Simulation summary

Task: estimate the vdW-DF-C09 result for CdCrO₂ (P4/mmm) (remark: not the ground state).
Answer: DOS within ~0.2 eV of E_F 0.573 states/eV per atom, avg. Fermi velocity v_F 2.470 10⁵ m/s, spin polarisation near the Fermi level 78.43 % and largest local spin magnetic moment μ_spin 2.964 Bohr magnetons

Task: estimate the DFT-LDA result for FePtNi₂ (P-6m2) (uniaxially strained by +2.4% along [1-100]).
Answer: DOS within ~0.2 eV of E_F 1.113 states/eV per atom, avg. Fermi velocity v_F 2.824 10⁵ m/s, spin polarisation near the Fermi level -59.66 % and largest local spin magnetic moment μ_spin 2.594 Bohr magnetons

Task: estimate the AM05 result for zirconium mononitride (P6₃/mmc).
Answer: DOS within ~0.2 eV of E_F 0.371 states/eV per atom and avg. Fermi velocity v_F 4.652 10⁵ m/s

Q: What does r2SCAN meta-GGA give for AgCuSn (I4/mmm)?
A: The DOS within ~0.2 eV of E_F is 0.321 states/eV per atom.